Calculated properties

We ran HISS on the (100) face of Ni₂PdCo (I4̄m2, No. 119) (8.9-Å-thick slab) (remark: doubtful: the cells may be in different spin or electronic states, so their differences needn't come from the stated change) and found that its net magnetization is 1.02 μB per atom.
When PuOBr (P4/nmm) is calculated with PBEsol+U, the net magnetization is 1.67 μB per atom.
When Cu₃CoMo₄Nb₄Ti₄ (P4̄3m, No. 215) is calculated with DFT (PBEsol), the net magnetization is 0.07 μB per atom.
We ran DFT (r2SCAN) on Eu₂CN₂Cl₂ (C2/m, No. 12) and found that its net magnetization is 2.00 μB per atom.
When the (110) face of Ni₅Co (P4/mmm, No. 123) (3.5-Å-thick slab) is calculated with DFT (r2SCAN), the net magnetization is 0.94 μB per atom.
We ran mBEEF on a sheet of VS2 (Cmce) (2 layers) and found that its net magnetization is 0.33 μB per atom.
We ran DFT (r2SCAN) on the (100) face of SnEuF₇ (P2₁, No. 4) (11.8-Å-thick slab) and found that its net magnetization is 0.67 μB per atom.
When a film with its surfaces parallel to the (101̄0) planes of Sn₃Ni₂RhSc₃ (≈13-Å-thick layer with the outermost Sc substituted by Ti, indices in the ordered crystal's lattice basis) is calculated with hybrid DFT (HSE06), the net magnetization is 0.14 μB per atom.
We ran hybrid DFT (HSE06) on the (110) face of Cu₂LaF₆ (C2/m, No. 12) (3.7-Å-thick slab) and found that its net magnetization is 0.11 μB per atom.
We ran DFT (PBEsol) on the (010) surface of YbFeGe (C2/m) (8.2 Å film) (remark: doubtful) and found that its net magnetization is 0.55 μB per atom.
When NpN (Fm-3m) is calculated with DFT (r2SCAN), the net magnetization is 1.64 μB per atom. When NpN (Fm-3m) is measured, the saturation moment per atom is 0.7 μB (NaCl type).
We ran DFT-LDA on the (001) surface of MnAlSi (P4/nmm) (11.4 Å film) and found that its net magnetization is 0.52 μB per atom.